First-principles data

crystal; space group; case; method; remark; result
ordered Cd0.5Hg0.5Te; #187; starting from the P-6m2 structure; DFT-PBEsol; doubtful; electronic DOS in a window of about ±0.2 eV centered on the Fermi energy 0.243 states/eV per atom
In2SSeTe; -; isolated sheet; DFT-PBEsol; -; electronic DOS in a window of about ±0.2 eV centered on the Fermi energy 0.235 states/eV per atom
CuAl3; C2/m; -1.2% uniaxial strain along [100]; DFT (LDA); -; electronic DOS in a window of about ±0.2 eV centered on the Fermi energy 0.338 states/eV per atom
ordered Zr0.25Ti0.75N; #12; +1.5% strain along the [001] axis, no transverse cell relaxation; DFT-PBE; -; "electronic DOS in a window of about ±0.2 eV centered on the Fermi energy 0.425 states/eV per atom; strain energy Es 3.019 meV per atom; uniaxial tensile stress (negative in compression) 6.331 GPa"
WSiC2; #186; uniaxially strained by -4.5% along [0001]; DFT (LDA); -; electronic DOS in a window of about ±0.2 eV centered on the Fermi energy 0.474 states/eV per atom
HfVO4; #119; (001)-plane biaxial strain: -3%, cell clamped out of plane; DFT-PBE; -; "electronic DOS in a window of about ±0.2 eV centered on the Fermi energy 0.519 states/eV per atom; spin polarisation of the electronic states near the Fermi level 95.33 %; maximum local spin moment 1.001 Bohr magnetons; strain energy Es 36.43 meV per atom; average in-plane stress (σxx + σyy)/2 (tensile > 0) -16.31 GPa"
Ta3Ti2C5; #12; -; WC; -; electronic DOS in a window of about ±0.2 eV centered on the Fermi energy 0.302 states/eV per atom
AuCuSn8; C222; -1.6% uniaxial strain along [010]; DFT-PBE; doubtful; electronic DOS in a window of about ±0.2 eV centered on the Fermi energy 0.479 states/eV per atom
PtHg2; #123; uniaxially strained by -3% along [110]; vdW-DF2; -; "electronic DOS in a window of about ±0.2 eV centered on the Fermi energy 0.312 states/eV per atom; strain energy Es 2.078 meV per atom; uniaxial tensile stress (negative in compression) -0.801 GPa"
LiAg2Ge; #225; -; DFT-PBE; -; "electronic DOS in a window of about ±0.2 eV centered on the Fermi energy 0.254 states/eV per atom; Fermi-surface average of vF 9.853 10⁵ m/s"
FePd2PtNi4; P4mm; -; DFT-PBE; -; "electronic DOS in a window of about ±0.2 eV centered on the Fermi energy 1.244 states/eV per atom; spin polarisation of the electronic states near the Fermi level -59.51 %; maximum local spin moment 3.026 Bohr magnetons"
ZrPbS2Se2; -; sheet; WC; -; electronic DOS in a window of about ±0.2 eV centered on the Fermi energy 0.230 states/eV per atom
SnSeTe; -; sheet, on the lattice of MoSeTe; DFT-PBE; doubtful; electronic DOS in a window of about ±0.2 eV centered on the Fermi energy 0.503 states/eV per atom
Li2VF6; P-3m1; -; PBE+D3(BJ); doubtful: the average over energy may be far from the value at the Fermi level itself, and can even change the other way; electronic DOS in a window of about ±0.2 eV centered on the Fermi energy 0.810 states/eV per atom
ordered W0.25Mo0.75; #10; -; DFT-PBEsol; -; "electronic DOS in a window of about ±0.2 eV centered on the Fermi energy 0.568 states/eV per atom; Fermi-surface average of vF 7.177 10⁵ m/s; Voigt–Reuss–Hill shear modulus 133.3 GPa; VRH-averaged elastic modulus E 347.2 GPa; νH 0.302; longitudinal sound speed in the polycrystalline material 6.090 km s⁻¹"
RuNiGe2; P21; -2.4% biaxial strain in the (010) plane; DFT-PBE; doubtful; electronic DOS in a window of about ±0.2 eV centered on the Fermi energy 0.169 states/eV per atom